Computed values

At the rev-vdW-DF2//r²SCAN+rVV10 level, BMe3 adsorbed on hydroxylated monoclinic HfO2(-111), with 2.3 terminal OH and 2.3 bridging OH per nm² (coverage 0.76 per nm², intact) (remark: not checked against measurements) shows an E<sub>ad</sub> (negative values indicate attraction to the surface) of -0.76 eV.
At the CCSD(T)//ωB97X-D3(BJ) level, the gas-phase reaction e + PdH → Pd⁺ + H + 2e (remark: not checked against measurements; includes a large, rough spin-orbit shift) shows a thermochemical onset at 0 K of 10.57 eV.
According to DFT-LDA, a bilayer of α-In2Se3-type Ga2S3 (fourfold side up) on α-In2Se3-type Ga2S3 (fourfold side down) sliding from AbBcA BcAaB to AbBcA CaBbC stacking (stacking listed bottom to top, anions in uppercase) (remark: not checked against measurements; a change to the β form may be easier than sliding) has a sliding barrier (out of AbBcA BcAaB stacking) of 20.52 meV per unit cell, a sliding barrier per area (out of AbBcA BcAaB stacking) of 1.876 meV/Å² and a sliding barrier (out of AbBcA CaBbC stacking) of 10.48 meV per unit cell.
According to RPBE//rev-vdW-DF2, the reaction C2H2* → 2 CH* on Si-terminated tetragonal MoSi2(112) precovered with 7.3 Si per nm² (lateral cell area: 1.24 nm²) (remark: not checked against measurements; the surface itself rearranges; the layer rearranges into a lower form than its reference; the search may have missed a lower arrangement of the layer) has an energy of reaction with all species adsorbed separately of 0.51 eV.
At the PBEsol on rescaled r²SCAN geometries level, an additional H atom in a-WSi<sub>2</sub> (in one cell, at the most stable site, with nearby atoms W 1.78, Si 1.79, Si 2.55 Å away, without zero-point energy) (remark: not checked against measurements; a learned potential made the glass) shows an absorption energy per atom at the most stable site relative to H<sub>2</sub> gas of -0.19 eV.
At the HSE06-D3//r²SCAN+rVV10 level, SiMe2(NMe2)2 adsorbed on bare Si0.5Ge0.5(100), with buckled dimers (p(2×2)) (coverage 0.82 per nm², reacted: split into SiC4H12N (on Ge and Si) and C2H6N (on Si), 1 Si-N bond opened) (remark: the same calculation in r2SCAN+rVV10 missed its lab check; one random arrangement of the alloy; other products may be lower) shows a reactive adsorption energy relative to the gas-phase molecule (negative = exothermic) of -2.88 eV.
According to r²SCAN+rVV10, Ta_3/α-cristobalite SiO<sub>2</sub>(101), F coverage 4.9 per nm² (lowest-energy isomer identified, without surface reaction) (remark: this method missed its lab check; rests on an intact structure that is metastable against reacting with the surface; the flat form isn't level) has an E<sub>b</sub>/n relative to isolated adatoms (positive = attractive) of 3.72 eV, an energy per atom above the bulk-metal reference of 4.36 eV and a cohesive energy per atom of the adsorbed cluster, including its bonding to the surface, vs. free atoms (positive = bound) of 3.95 eV.
At the HSE06 hybrid DFT level, NaAuGe (space group No. 44) (r2SCAN-relaxed structure, a < b < c) shows a resistivity–mean free path product for transport along a, constant-λ approximation of 13.2 ×10⁻¹⁶ Ω m², a ρ₀λ product along b (constant mean free path approximation) of 36.6 ×10⁻¹⁶ Ω m², a product of bulk resistivity and electron mean free path for current along c, with constant mean free path of 18.9 ×10⁻¹⁶ Ω m² and a ρ·λ (constant-MFP model, with ρ taken as 3/Tr σ) of 19.2 ×10⁻¹⁶ Ω m².
According to HSE06 on r²SCAN+rVV10 geometries, layered hexagonal AlN alloyed with Lu (41.7% of the cation sublattice), flat layers imposed (zero pressure, one Al<sub>28</sub>Lu<sub>20</sub>N<sub>48</sub> SQS) (remark: this method missed its lab check) has a calculated band gap E<sub>g</sub> (counting any defect levels) of 2.5 eV.
According to HSE06 on r²SCAN geometries, an In atom (with a share of the trapped electrons; neighbours O at 2.10, 2.10, 2.16, 2.43 and 2.59 Å; nearest metal Ga at 2.60 Å; 2.71 Å from the defect) at interstitial H (charge -1; as a hydroxyl; nearest metals Zn at 2.4 Å, In at 2.7 Å, Ga at 2.7 Å, Zn at 2.7 Å and In at 2.8 Å) in non-crystalline In–Ga–Zn oxide with [In]:[Ga]:[Zn] = 1:3:2 (remark: such values missed their lab check, which had only other elements; a learned potential made the glass; metals trap two of the electrons, and in HSE06 such forms are almost never as stable as charge +1; includes a lasting rearrangement of the glass) has a C_Q(¹¹⁵In) of -340 MHz and a quadrupolar asymmetry parameter η<sub>Q</sub> of 0.55.
At the PBE0-D3(BJ) level, the gas-phase reaction Cr(hfac)3 + H2O → Cr(OH)(hfac)2 + Hhfac (hfac: hexafluoroacetylacetonato) (remark: not checked against measurements) shows a ΔH<sub>rxn</sub> at 298 K of 142.1 kJ mol⁻¹ and a reaction entropy at a temperature of 298 K and a pressure of 1 bar of 77 J/(mol K).
According to ωB97M-V//ωB97X-D3(BJ), the gas-phase dissociative electron attachment e⁻ + Ta(NEt)Cl3 → TaCl3 + NEt⁻ (remark: not checked against measurements; a ground state's spin is unsure; spin-contaminated) has a thermochemical onset at 0 K of 5.72 eV.
At the scalar-relativistic PBE0 level, an isolated neutral Rb–Lu atom pair (lowest electronic state found, unrestricted calculation) (remark: unlike r2SCAN's) shows a net number of unpaired spins at a separation of 0.5 Å of 0.00, a net number of unpaired spins at a separation of 1.2 Å of 2, a net number of unpaired spins at a separation of 1.3 Å of 2, a net number of unpaired spins at a separation of 1.4 Å of 2 and a net number of unpaired spins at a separation of 1.5 Å of 2.
At the RPBE//rev-vdW-DF2 level, the reaction Ta(HI)N* → TaN* + HI* on N-terminated ε-TaN(10-11) (remark: the saddle is mainly another motion than the bond's breaking; further bonds break past the saddle) shows a forward activation barrier from the adsorbed reactant of 0.52 eV.
At the PBE0-D3(BJ)//ωB97X-D3(BJ) level, dissociative electron capture by gaseous GeHI<sub>3</sub> to give GeHI<sub>2</sub> + I⁻ (remark: not checked against measurements) shows a thermochemical onset at 0 K of -0.44 eV.
According to HISS, near-interfacial oxygen vacancy in the Al<sub>2</sub>O<sub>3</sub>/GaN(0001) system (Al<sub>2</sub>O<sub>3</sub>/GaN interface #2 (N-polar, (000-1)), 4.7 Å on the amorphous Al<sub>2</sub>O<sub>3</sub> side, bonded to 3 Al) (remark: one site in one model; includes a wider rearrangement of the stack; a lower structure may be missing; the same calculation in HSE06 missed its lab check) has an E(+2/+1) − E<sub>V</sub>, with E<sub>V</sub> of GaN of 3.19 eV.
At the PBEsol + Boltzmann transport with a constant mean free path level, Ni3B (space group Pnma) (r2SCAN structure, axes c < a < b) (remark: the same calculation in r2SCAN missed its lab check; a component's sign depends on the scattering that is assumed) shows a low-field ordinary Hall constant at 295 K for a field applied along the a direction (positive if hole-like) of 0.181 ×10⁻¹⁰ m³/C, an ordinary R<sub>H</sub> at 295 K (H ∥ b, low-field limit, negative if electron-like) of 0.074 ×10⁻¹⁰ m³/C, an ordinary Hall resistivity per unit field ρ<sub>H</sub>/B at 295 K for weak B along c (negative for electron-like conduction) of -2.42 ×10⁻¹⁰ m³/C and a direction-averaged ordinary low-field Hall coefficient R<sub>H</sub> at 295 K (negative for electrons) of -0.720 ×10⁻¹⁰ m³/C.
At the r²SCAN-D4//ωB97X-D3(BJ) level, the gas-phase dissociation B(iPr)Cl2 → B(iPr)Cl + Cl (remark: not checked against measurements) shows a 0 K bond dissociation energy of 5.09 eV.
According to r²SCAN+rVV10//rev-vdW-DF2, the reaction SiI3OCH(CH3)2* → SiI2OCH(CH3)2* + I* on Si-terminated C49-TiSi2(021) (axes a < c < b) (remark: not checked against measurements) has an energy of reaction with all species adsorbed separately of -1.68 eV.
At the DD-PBE0 on HSE06 geometries level, a substitutional Cd impurity (CdSi) in Si-I (charge -1, spin 1/2, about Cs symmetry, nucleus: Cd with 4 Si at 2.48 to 2.61 Å, part of the defect, 2.61 Å from the atom with the most spin) (remark: sensitive to the k-mesh; the isotropic part lacks core polarization) shows a Fermi contact coupling constant of ¹¹¹Cd of 94.4 MHz and an axial part (A∥ − a<sub>iso</sub>)/2 of the cadmium-111 hyperfine interaction of -65.2 MHz.
According to r²SCAN ΔSCF on r²SCAN+rVV10 geometries, a Cl atom (in Cl3Hf; bonded to Hf, and to Al of the surface; Cl-Hf 2.60 Å, Cl-surface Al 2.24 Å) of the adsorbed product of the step HfCl4 → HfCl3* + Cl* on bare α-Al2O3(0001) (coverage 0.73 per nm²) (remark: its lab check passed, but had no case like this; the product may have lower forms) has a Cl 2p3/2 BE (vs. E<sub>vac</sub> of the adsorbate-free surface, one-point calibration to experiment) of 204.76 eV.
At the r2SCAN meta-GGA level, an O atom (bonded to 2 Ga; to 1 In and 2 Ga without the defect; 2.36 Å from the defect) at an O vacancy (charge +2; the missing O was bonded to 3 Ga; nearest metals Ga at 2.0 Å, Ga at 2.2 Å, Ga at 2.3 Å, Ga at 3.2 Å and Ga at 3.9 Å) in amorphous InGaO_x (In/Ga = 1/5) (remark: such values missed their lab check; a learned potential made the glass) shows a ¹⁷O C_Q of -5.98 MHz and a quadrupolar asymmetry parameter η<sub>Q</sub> of 0.85.
According to DFT-LDA, Hf<sub>0.75</sub>Zr<sub>0.25</sub>O<sub>2</sub>, o-phase, Pbca, antipolar (zero pressure, one Hf<sub>24</sub>Zr<sub>8</sub>O<sub>64</sub> SQS) (remark: not checked against measurements) has a relative energy with respect to the ferroelectric Pca2_1 phase of -17.3 meV per formula unit.
According to HSE06 hybrid DFT, an interstitial P atom (P<sub>i</sub>) in wurtzite AlN (remark: a lower state may be missing; this method missed its lab check on levels) has a 0–0 transition energy for electron capture starting from charge state +1 of 3.01 eV, a reorganization energy for electron capture by the q = +1 defect of 3.06 eV, an average phonon energy for electron capture in charge state +1 of 40 meV, a Huang–Rhys factor (lower bound) for electron capture in the +1 charge state of 76.8 and a configuration-coordinate crossing-point barrier for electron capture by the +1 charge state of 0.00 eV.